DFT results

trigonal CdSnS (P3m1, #156), +1.2% biaxial strain in the (0001) plane
functional: PBEsol
computed band gap: 0.00 eV

monoclinic C₅H₅ClISb (P2₁/m, #11)
functional: rVV10
volume: 16.9 Å³/atom

VNi5Cu2 (I4/mmm)
functional: SevenNet-0 (machine-learned potential)
energy of formation: -0.09 eV/atom

triclinic C₂₄H₁₈N₆ (P1̄, #2), at 1 GPa
functional: HSE06+D3
computed band gap: 0.58 eV